Simulation summary

When YBi2O4I (P4/mmm, #123) is calculated with HSE06, the computed energy gap is 2.29 eV.